Calculated properties

formula & space group & system & functional & remark & result \\
\hline
tetragonal AsIn$_{3}$Sb$_{2}$ & I4/mmm, tetragonal & -4.5% equibiaxial strain in (001), other strain components zero & PBEsol & doubtful: the k-mesh, or the interpolation on it, may be too coarse & D(E) averaged from about 0.2 eV below to about 0.2 eV above E$_{F}$ 0.537 states/eV per atom \\
Sr2CaTi3O9 & Cmmm & +1% uniaxial strain along [010] & LDA & - & cell length a 5.422 Å; cell parameter along the b axis 16.46 Å; lattice constant c 3.837 Å; theoretical density 4.875 g/cc; ⟨d$_{NN}$⟩ 2.081 Å; minimum first-shell coordination distance d$_{min}$ of Ca 2.707 Å \\